Simulation summary

compound & symmetry & system & lab value & method & remark & result \\
\hline
AlV$_3$O$_6$F$_2$ & Pmma, no. 51 & temperature: 300 & - & HSE06 & without scattering by spins & lattice thermal conductivity in its best direction at 300 K by the Boltzmann equation in HSE06 31.62 W/(m K); mean lattice thermal conductivity with one isotope of each element at 300 K by the Boltzmann equation in HSE06 18.60 W/(m K); lattice thermal conductivity along a at 300 K by the Boltzmann equation in HSE06 20.52 W/(m K); lattice thermal conductivity along b at 300 K by the Boltzmann equation in HSE06 31.62 W/(m K); lattice thermal conductivity along c at 300 K by the Boltzmann equation in HSE06 3.51 W/(m K) \\
ordered Sr$_{0.5}$Ca$_{0.5}$S & R$\bar{3}$m, no. 166 & temperature: 300 & - & HSE06 & - & lattice thermal conductivity in its best direction at 300 K by the Boltzmann equation in HSE06 8.52 W/(m K); mean lattice thermal conductivity with one isotope of each element at 300 K by the Boltzmann equation in HSE06 8.20 W/(m K); share of the heat-carrying phonons' scattering that is by four-phonon collisions at 300 K by the Boltzmann equation in HSE06 9.8 %; free path beyond which half of the heat is carried at 300 K by the Boltzmann equation in HSE06 23.7 nm; lattice thermal conductivity along a at 300 K by the Boltzmann equation in HSE06 8.52 W/(m K); lattice thermal conductivity along b at 300 K by the Boltzmann equation in HSE06 8.52 W/(m K) \\
calcium orthostannate & P$\bar{6}$2m, no. 189 & temperature: 300 & - & HSE06 & - & lattice thermal conductivity in its best direction at 300 K by the Boltzmann equation in HSE06 6.34 W/(m K); mean lattice thermal conductivity with one isotope of each element at 300 K by the Boltzmann equation in HSE06 3.72 W/(m K); share of the heat-carrying phonons' scattering that is by four-phonon collisions at 300 K by the Boltzmann equation in HSE06 17.1 %; free path beyond which half of the heat is carried at 300 K by the Boltzmann equation in HSE06 7.8 nm; lattice thermal conductivity along a at 300 K by the Boltzmann equation in HSE06 2.37 W/(m K); lattice thermal conductivity along b at 300 K by the Boltzmann equation in HSE06 2.37 W/(m K) \\
ordered CuIn$_{0.5}$Al$_{0.5}$Se$_2$ & I$\bar{4}$, no. 82 & temperature: 300 & - & HSE06 & - & lattice thermal conductivity in its best direction at 300 K by the Boltzmann equation in HSE06 5.13 W/(m K); mean lattice thermal conductivity with one isotope of each element at 300 K by the Boltzmann equation in HSE06 4.94 W/(m K); share of the heat-carrying phonons' scattering that is by four-phonon collisions at 300 K by the Boltzmann equation in HSE06 16.6 %; free path beyond which half of the heat is carried at 300 K by the Boltzmann equation in HSE06 155.4 nm; lattice thermal conductivity along a at 300 K by the Boltzmann equation in HSE06 4.80 W/(m K); lattice thermal conductivity along b at 300 K by the Boltzmann equation in HSE06 4.80 W/(m K) \\
ordered K$_{0.5}$Na$_{0.5}$AuO$_2$ & C2/m, no. 12 & temperature: 300 & - & HSE06 & - & lattice thermal conductivity in its best direction at 300 K by the Boltzmann equation in HSE06 23.70 W/(m K); mean lattice thermal conductivity with one isotope of each element at 300 K by the Boltzmann equation in HSE06 9.19 W/(m K); share of the heat-carrying phonons' scattering that is by four-phonon collisions at 300 K by the Boltzmann equation in HSE06 17.4 %; free path beyond which half of the heat is carried at 300 K by the Boltzmann equation in HSE06 22.2 nm; lattice thermal conductivity along a at 300 K by the Boltzmann equation in HSE06 1.44 W/(m K); lattice thermal conductivity along b at 300 K by the Boltzmann equation in HSE06 23.70 W/(m K) \\
Cu$_2$Pt$_4$SiB$_2$S$_{10}$ & P222$_1$, no. 17 & temperature: 300 & - & HSE06 & - & lattice thermal conductivity in its best direction at 300 K by the Boltzmann equation in HSE06 17.49 W/(m K); mean lattice thermal conductivity with one isotope of each element at 300 K by the Boltzmann equation in HSE06 13.70 W/(m K); share of the heat-carrying phonons' scattering that is by four-phonon collisions at 300 K by the Boltzmann equation in HSE06 5.6 %; free path beyond which half of the heat is carried at 300 K by the Boltzmann equation in HSE06 165.4 nm; lattice thermal conductivity along a at 300 K by the Boltzmann equation in HSE06 17.08 W/(m K); lattice thermal conductivity along b at 300 K by the Boltzmann equation in HSE06 5.74 W/(m K) \\
RaSnO$_3$ & Pm$\bar{3}$m, no. 221 & temperature: 300 & - & HSE06 & - & lattice thermal conductivity in its best direction at 300 K by the Boltzmann equation in HSE06 9.44 W/(m K); mean lattice thermal conductivity with one isotope of each element at 300 K by the Boltzmann equation in HSE06 9.55 W/(m K); share of the heat-carrying phonons' scattering that is by four-phonon collisions at 300 K by the Boltzmann equation in HSE06 6.0 %; free path beyond which half of the heat is carried at 300 K by the Boltzmann equation in HSE06 39.9 nm; lattice thermal conductivity along a at 300 K by the Boltzmann equation in HSE06 9.44 W/(m K); lattice thermal conductivity along b at 300 K by the Boltzmann equation in HSE06 9.44 W/(m K) \\
ordered Ga$_{0.5}$Al$_{0.5}$N & P3m1, no. 156 & temperature: 300 & - & HSE06 & - & lattice thermal conductivity in its best direction at 300 K by the Boltzmann equation in HSE06 217.24 W/(m K); mean lattice thermal conductivity with one isotope of each element at 300 K by the Boltzmann equation in HSE06 205.21 W/(m K); share of the heat-carrying phonons' scattering that is by four-phonon collisions at 300 K by the Boltzmann equation in HSE06 2.5 %; free path beyond which half of the heat is carried at 300 K by the Boltzmann equation in HSE06 554.1 nm; lattice thermal conductivity along a at 300 K by the Boltzmann equation in HSE06 217.24 W/(m K); lattice thermal conductivity along b at 300 K by the Boltzmann equation in HSE06 217.24 W/(m K) \\
Ba$_2$CuWO$_6$ & Cmc2$_1$, no. 36 & temperature: 300 & - & HSE06 & without scattering by spins & lattice thermal conductivity in its best direction at 300 K by the Boltzmann equation in HSE06 1.88 W/(m K); mean lattice thermal conductivity with one isotope of each element at 300 K by the Boltzmann equation in HSE06 1.76 W/(m K); lattice thermal conductivity along a at 300 K by the Boltzmann equation in HSE06 1.88 W/(m K); lattice thermal conductivity along b at 300 K by the Boltzmann equation in HSE06 1.60 W/(m K); lattice thermal conductivity along c at 300 K by the Boltzmann equation in HSE06 1.78 W/(m K) \\
BeZn$_2$GeP$_2$Se$_2$ & P$\bar{4}$m2, no. 115 & temperature: 300 & - & HSE06 & - & lattice thermal conductivity in its best direction at 300 K by the Boltzmann equation in HSE06 32.10 W/(m K); mean lattice thermal conductivity with one isotope of each element at 300 K by the Boltzmann equation in HSE06 30.75 W/(m K); share of the heat-carrying phonons' scattering that is by four-phonon collisions at 300 K by the Boltzmann equation in HSE06 8.3 %; free path beyond which half of the heat is carried at 300 K by the Boltzmann equation in HSE06 255.3 nm; lattice thermal conductivity along a at 300 K by the Boltzmann equation in HSE06 32.10 W/(m K); lattice thermal conductivity along b at 300 K by the Boltzmann equation in HSE06 32.10 W/(m K) \\
LaAlO3 & Imma & temperature: 300, grain: 20 & LaAlO3 (R-3c): thermal conductivity 0.32 W/(cm K) (single crystal, substrate at superconducting YBCO bolometer operating temperature) & HSE06 & - & lattice thermal conductivity in its best direction at 300 K by the Boltzmann equation in HSE06 10.42 W/(m K); mean lattice thermal conductivity with one isotope of each element at 300 K by the Boltzmann equation in HSE06 9.79 W/(m K); share of the heat-carrying phonons' scattering that is by four-phonon collisions at 300 K by the Boltzmann equation in HSE06 9.7 %; free path beyond which half of the heat is carried at 300 K by the Boltzmann equation in HSE06 4.4 nm; lattice thermal conductivity along a at 300 K by the Boltzmann equation in HSE06 10.42 W/(m K); lattice thermal conductivity along b at 300 K by the Boltzmann equation in HSE06 8.53 W/(m K) \\
ScRh(BO$_3$)$_2$ & R$\bar{3}$, no. 148 & temperature: 300 & - & HSE06 & - & lattice thermal conductivity in its best direction at 300 K by the Boltzmann equation in HSE06 31.31 W/(m K); mean lattice thermal conductivity with one isotope of each element at 300 K by the Boltzmann equation in HSE06 28.11 W/(m K); share of the heat-carrying phonons' scattering that is by four-phonon collisions at 300 K by the Boltzmann equation in HSE06 2.9 %; free path beyond which half of the heat is carried at 300 K by the Boltzmann equation in HSE06 73.2 nm; lattice thermal conductivity along a at 300 K by the Boltzmann equation in HSE06 31.31 W/(m K); lattice thermal conductivity along b at 300 K by the Boltzmann equation in HSE06 31.31 W/(m K) \\
ZnMn$_2$WN$_4$ & I$\bar{4}$, no. 82 & temperature: 300 & - & HSE06 & without scattering by spins & lattice thermal conductivity in its best direction at 300 K by the Boltzmann equation in HSE06 33.72 W/(m K); mean lattice thermal conductivity with one isotope of each element at 300 K by the Boltzmann equation in HSE06 34.48 W/(m K); lattice thermal conductivity along a at 300 K by the Boltzmann equation in HSE06 33.72 W/(m K); lattice thermal conductivity along b at 300 K by the Boltzmann equation in HSE06 33.72 W/(m K); lattice thermal conductivity along c at 300 K by the Boltzmann equation in HSE06 31.76 W/(m K) \\
ordered In$_{0.5}$Ga$_{1.5}$O$_3$ & Cm, no. 8 & - & - & HSE06 & - & lattice thermal conductivity in its best direction at 300 K by the Boltzmann equation in HSE06 4.29 W/(m K) \\
zinc-blende ZnS & F$\bar{4}$3m, no. 216 & temperature: 300 & thermal conductivity 27 W/(m K) (m-ZnS grade) & HSE06 & - & lattice thermal conductivity in its best direction at 300 K by the Boltzmann equation in HSE06 35.47 W/(m K); mean lattice thermal conductivity with one isotope of each element at 300 K by the Boltzmann equation in HSE06 39.53 W/(m K); share of the heat-carrying phonons' scattering that is by four-phonon collisions at 300 K by the Boltzmann equation in HSE06 17.4 %; free path beyond which half of the heat is carried at 300 K by the Boltzmann equation in HSE06 303.3 nm; lattice thermal conductivity along a at 300 K by the Boltzmann equation in HSE06 35.47 W/(m K); lattice thermal conductivity along b at 300 K by the Boltzmann equation in HSE06 35.47 W/(m K) \\
RbScO$_2$ & P6$_3$/mmc, no. 194 & temperature: 300 & - & HSE06 & - & lattice thermal conductivity in its best direction at 300 K by the Boltzmann equation in HSE06 9.42 W/(m K); mean lattice thermal conductivity with one isotope of each element at 300 K by the Boltzmann equation in HSE06 8.57 W/(m K); share of the heat-carrying phonons' scattering that is by four-phonon collisions at 300 K by the Boltzmann equation in HSE06 9.0 %; free path beyond which half of the heat is carried at 300 K by the Boltzmann equation in HSE06 16.1 nm; lattice thermal conductivity along a at 300 K by the Boltzmann equation in HSE06 9.42 W/(m K); lattice thermal conductivity along b at 300 K by the Boltzmann equation in HSE06 9.42 W/(m K) \\
molybdenum dioxide & Fm$\bar{3}$m, no. 225 & temperature: 300 & - & HSE06 & without scattering by spins & lattice thermal conductivity in its best direction at 300 K by the Boltzmann equation in HSE06 39.88 W/(m K); mean lattice thermal conductivity with one isotope of each element at 300 K by the Boltzmann equation in HSE06 41.60 W/(m K); lattice thermal conductivity along a at 300 K by the Boltzmann equation in HSE06 39.88 W/(m K); lattice thermal conductivity along b at 300 K by the Boltzmann equation in HSE06 39.88 W/(m K); lattice thermal conductivity along c at 300 K by the Boltzmann equation in HSE06 39.88 W/(m K) \\
ordered Mg$_{0.25}$Zn$_{0.75}$TiO$_3$ & R3, no. 146 & temperature: 300 & - & HSE06 & - & lattice thermal conductivity in its best direction at 300 K by the Boltzmann equation in HSE06 4.84 W/(m K); mean lattice thermal conductivity with one isotope of each element at 300 K by the Boltzmann equation in HSE06 4.57 W/(m K); share of the heat-carrying phonons' scattering that is by four-phonon collisions at 300 K by the Boltzmann equation in HSE06 9.1 %; free path beyond which half of the heat is carried at 300 K by the Boltzmann equation in HSE06 43.9 nm; lattice thermal conductivity along a at 300 K by the Boltzmann equation in HSE06 4.40 W/(m K); lattice thermal conductivity along b at 300 K by the Boltzmann equation in HSE06 4.40 W/(m K) \\
HfSnO$_4$ & Cmmm, no. 65 & temperature: 300 & - & HSE06 & - & lattice thermal conductivity in its best direction at 300 K by the Boltzmann equation in HSE06 47.95 W/(m K); mean lattice thermal conductivity with one isotope of each element at 300 K by the Boltzmann equation in HSE06 34.36 W/(m K); share of the heat-carrying phonons' scattering that is by four-phonon collisions at 300 K by the Boltzmann equation in HSE06 3.5 %; free path beyond which half of the heat is carried at 300 K by the Boltzmann equation in HSE06 78.3 nm; lattice thermal conductivity along a at 300 K by the Boltzmann equation in HSE06 25.45 W/(m K); lattice thermal conductivity along b at 300 K by the Boltzmann equation in HSE06 27.74 W/(m K) \\
RhIr$_3$S$_6$ & R3, no. 146 & temperature: 300 & - & HSE06 & - & lattice thermal conductivity in its best direction at 300 K by the Boltzmann equation in HSE06 35.72 W/(m K); mean lattice thermal conductivity with one isotope of each element at 300 K by the Boltzmann equation in HSE06 34.85 W/(m K); share of the heat-carrying phonons' scattering that is by four-phonon collisions at 300 K by the Boltzmann equation in HSE06 2.1 %; free path beyond which half of the heat is carried at 300 K by the Boltzmann equation in HSE06 185.6 nm; lattice thermal conductivity along a at 300 K by the Boltzmann equation in HSE06 33.46 W/(m K); lattice thermal conductivity along b at 300 K by the Boltzmann equation in HSE06 33.46 W/(m K) \\
ZnAl$_{10}$O$_{16}$ & R3m, no. 160 & - & - & HSE06 & - & lattice thermal conductivity in its best direction at 300 K by the Boltzmann equation in HSE06 21.66 W/(m K) \\
CuAu$_2$O$_4$ & I4$_1$/a, no. 88 & temperature: 300 & - & HSE06 & without scattering by spins & lattice thermal conductivity in its best direction at 300 K by the Boltzmann equation in HSE06 109.18 W/(m K); mean lattice thermal conductivity with one isotope of each element at 300 K by the Boltzmann equation in HSE06 43.32 W/(m K); lattice thermal conductivity along a at 300 K by the Boltzmann equation in HSE06 9.87 W/(m K); lattice thermal conductivity along b at 300 K by the Boltzmann equation in HSE06 9.87 W/(m K); lattice thermal conductivity along c at 300 K by the Boltzmann equation in HSE06 109.18 W/(m K) \\
MgSc$_2$O$_4$ & Fd$\bar{3}$m, no. 227 & temperature: 300 & - & HSE06 & - & lattice thermal conductivity in its best direction at 300 K by the Boltzmann equation in HSE06 23.13 W/(m K); mean lattice thermal conductivity with one isotope of each element at 300 K by the Boltzmann equation in HSE06 23.29 W/(m K); share of the heat-carrying phonons' scattering that is by four-phonon collisions at 300 K by the Boltzmann equation in HSE06 3.4 %; free path beyond which half of the heat is carried at 300 K by the Boltzmann equation in HSE06 112.8 nm; lattice thermal conductivity along a at 300 K by the Boltzmann equation in HSE06 23.13 W/(m K); lattice thermal conductivity along b at 300 K by the Boltzmann equation in HSE06 23.13 W/(m K) \\
KNa$_4$LiAlAs$_3$ & P$\bar{1}$, no. 2 & temperature: 300 & - & HSE06 & - & lattice thermal conductivity in its best direction at 300 K by the Boltzmann equation in HSE06 0.78 W/(m K); mean lattice thermal conductivity with one isotope of each element at 300 K by the Boltzmann equation in HSE06 0.68 W/(m K); share of the heat-carrying phonons' scattering that is by four-phonon collisions at 300 K by the Boltzmann equation in HSE06 14.8 %; free path beyond which half of the heat is carried at 300 K by the Boltzmann equation in HSE06 10.5 nm; lattice thermal conductivity along a at 300 K by the Boltzmann equation in HSE06 0.77 W/(m K); lattice thermal conductivity along b at 300 K by the Boltzmann equation in HSE06 0.68 W/(m K) \\
Sr$_2$HgGe & Fm$\bar{3}$m, no. 225 & temperature: 300 & - & HSE06 & - & lattice thermal conductivity in its best direction at 300 K by the Boltzmann equation in HSE06 0.88 W/(m K); mean lattice thermal conductivity with one isotope of each element at 300 K by the Boltzmann equation in HSE06 0.89 W/(m K); share of the heat-carrying phonons' scattering that is by four-phonon collisions at 300 K by the Boltzmann equation in HSE06 11.9 %; free path beyond which half of the heat is carried at 300 K by the Boltzmann equation in HSE06 3.4 nm; lattice thermal conductivity along a at 300 K by the Boltzmann equation in HSE06 0.88 W/(m K); lattice thermal conductivity along b at 300 K by the Boltzmann equation in HSE06 0.88 W/(m K) \\
stannite Cu$_2$HgGeS$_4$ & - & - & - & HSE06 & - & lattice thermal conductivity in its best direction at 300 K by the Boltzmann equation in HSE06 2.37 W/(m K) \\
Be$_5$H$_2$Se$_4$ & I$\bar{4}$, no. 82 & temperature: 300, grain: 20 & - & HSE06 & - & lattice thermal conductivity in its best direction at 300 K by the Boltzmann equation in HSE06 30.36 W/(m K); mean lattice thermal conductivity with one isotope of each element at 300 K by the Boltzmann equation in HSE06 34.65 W/(m K); share of the heat-carrying phonons' scattering that is by four-phonon collisions at 300 K by the Boltzmann equation in HSE06 3.4 %; free path beyond which half of the heat is carried at 300 K by the Boltzmann equation in HSE06 254.1 nm; lattice thermal conductivity along a at 300 K by the Boltzmann equation in HSE06 30.36 W/(m K); lattice thermal conductivity along b at 300 K by the Boltzmann equation in HSE06 30.36 W/(m K) \\
Sc2PdB3C3Bi & R3 & temperature: 300 & - & HSE06 & - & lattice thermal conductivity in its best direction at 300 K by the Boltzmann equation in HSE06 27.69 W/(m K); mean lattice thermal conductivity with one isotope of each element at 300 K by the Boltzmann equation in HSE06 24.84 W/(m K); share of the heat-carrying phonons' scattering that is by four-phonon collisions at 300 K by the Boltzmann equation in HSE06 4.8 %; free path beyond which half of the heat is carried at 300 K by the Boltzmann equation in HSE06 23.5 nm; lattice thermal conductivity along a at 300 K by the Boltzmann equation in HSE06 27.69 W/(m K); lattice thermal conductivity along b at 300 K by the Boltzmann equation in HSE06 27.69 W/(m K) \\
Y$_7$ScO$_{12}$ & R$\bar{3}$, no. 148 & temperature: 300 & - & HSE06 & - & lattice thermal conductivity in its best direction at 300 K by the Boltzmann equation in HSE06 12.96 W/(m K); mean lattice thermal conductivity with one isotope of each element at 300 K by the Boltzmann equation in HSE06 12.34 W/(m K); share of the heat-carrying phonons' scattering that is by four-phonon collisions at 300 K by the Boltzmann equation in HSE06 2.1 %; free path beyond which half of the heat is carried at 300 K by the Boltzmann equation in HSE06 91.2 nm; lattice thermal conductivity along a at 300 K by the Boltzmann equation in HSE06 12.96 W/(m K); lattice thermal conductivity along b at 300 K by the Boltzmann equation in HSE06 12.96 W/(m K) \\
TlLaSe$_2$ & R$\bar{3}$m, no. 166 & temperature: 300 & - & HSE06 & - & lattice thermal conductivity in its best direction at 300 K by the Boltzmann equation in HSE06 1.15 W/(m K); mean lattice thermal conductivity with one isotope of each element at 300 K by the Boltzmann equation in HSE06 1.00 W/(m K); share of the heat-carrying phonons' scattering that is by four-phonon collisions at 300 K by the Boltzmann equation in HSE06 25.2 %; free path beyond which half of the heat is carried at 300 K by the Boltzmann equation in HSE06 4.1 nm; lattice thermal conductivity along a at 300 K by the Boltzmann equation in HSE06 1.15 W/(m K); lattice thermal conductivity along b at 300 K by the Boltzmann equation in HSE06 1.15 W/(m K) \\
MgNiO$_2$ & R$\bar{3}$m, no. 166 & temperature: 300 & - & HSE06 & without scattering by spins & lattice thermal conductivity in its best direction at 300 K by the Boltzmann equation in HSE06 26.06 W/(m K); mean lattice thermal conductivity with one isotope of each element at 300 K by the Boltzmann equation in HSE06 25.89 W/(m K); lattice thermal conductivity along a at 300 K by the Boltzmann equation in HSE06 26.06 W/(m K); lattice thermal conductivity along b at 300 K by the Boltzmann equation in HSE06 26.06 W/(m K); lattice thermal conductivity along c at 300 K by the Boltzmann equation in HSE06 21.52 W/(m K) \\
boron oxide & Imm2, no. 44 & temperature: 300 & B2O3 (amorphous): thermal conductivity 0.58 W/(m K) (300 K) & HSE06 & - & lattice thermal conductivity in its best direction at 300 K by the Boltzmann equation in HSE06 221.01 W/(m K); mean lattice thermal conductivity with one isotope of each element at 300 K by the Boltzmann equation in HSE06 159.81 W/(m K); share of the heat-carrying phonons' scattering that is by four-phonon collisions at 300 K by the Boltzmann equation in HSE06 1.1 %; free path beyond which half of the heat is carried at 300 K by the Boltzmann equation in HSE06 107.2 nm; lattice thermal conductivity along a at 300 K by the Boltzmann equation in HSE06 221.01 W/(m K); lattice thermal conductivity along b at 300 K by the Boltzmann equation in HSE06 131.67 W/(m K) \\